formula  case  theory  remark  orders of magnitude in uptake-rate ratio, W(110) over hydroxylated Si3N4, at 150 °C  orders of magnitude in uptake-rate ratio, W(110) over hydroxylated Si3N4, at 250 °C  orders of magnitude in uptake-rate ratio, W(110) over hydroxylated Si3N4, at 350 °C
clean W(110) vs. β-Si3N4(0001) bearing 6.0 OH/nm² and 6.0 NH/nm²  initial uptake of tetrakis(dimethylamido)hafnium after the inhibitor acetic acid (100 Pa; a full layer wherever it stays), precursor partial pressure 10 Pa  transition-state theory on rev-vdW-DF2//r2SCAN+rVV10 (no better than guessing on published processes)  this method missed its lab check on sticking probabilities; first steps on ideal surfaces, not a film's selectivity; the slab has a lower form; this approach missed its lab check on selectivity; uptake on W(110) is rough  -38.7  -33.3  -29.3